r2SCAN+rVV10 with the gap of HSE06, with independent particles predicts that PbGe3Te4 (R3m) has an extinction coefficient κ of the film at a wavelength of 248 nm of 2.40 and a real part of the film's complex refractive index at 248 nm of 1.13. r2SCAN, with independent particles predicts that Ni5Ru2 (C2/c) has an extinction coefficient κ of the film at a wavelength of 248 nm of 2.47 and a real part of the film's complex refractive index at 248 nm of 1.10.